Ca₂NiCuSn₄(010) slab in Amm2, no. 38, t_film = 8.7 Å by PBEsol -> D(E) averaged from about 0.2 eV below to about 0.2 eV above E_F 0.509 states/eV per atom
WMoGe2Si2 in Amm2, (010) surface, 9.2 Å film by LDA (remark: doubtful) -> D(E) averaged from about 0.2 eV below to about 0.2 eV above E_F 0.489 states/eV per atom
Ti₃Se(010) slab in Cmcm, no. 63, t_film = 9.4 Å by r2SCAN+D3(BJ)-ATM -> D(E) averaged from about 0.2 eV below to about 0.2 eV above E_F 1.087 states/eV per atom
CeAgAs2 in P4/nmm, (100) surface, 4.0 Å film by PBEsol+SOC -> D(E) averaged from about 0.2 eV below to about 0.2 eV above E_F 1.780 states/eV per atom, largest atomic spin magnetic moment 0.558 Bohr magnetons, largest absolute orbital contribution to an atom's magnetic moment 0.669 Bohr magnetons
Ta₅Ru(110) slab in P4/mmm, no. 123, t_film = 11.3 Å by rev-vdW-DF2 -> D(E) averaged from about 0.2 eV below to about 0.2 eV above E_F 0.971 states/eV per atom
YIr2O6 in P-31m, (11-20) surface, 7.8 Å film by LDA (remark: not the ground state) -> D(E) averaged from about 0.2 eV below to about 0.2 eV above E_F 0.524 states/eV per atom
Sc2Zr2N3, (001) film, about 11 Å thick (on the ordered crystal's own axes), with Sn for the outermost Zr by r2SCAN -> D(E) averaged from about 0.2 eV below to about 0.2 eV above E_F 0.355 states/eV per atom
cadmium oxide (CdO), film with its surfaces parallel to the (101̄0) planes, ≈13 Å thick, O → Te substitution at the outermost O sites by TASK -> D(E) averaged from about 0.2 eV below to about 0.2 eV above E_F 0.110 states/eV per atom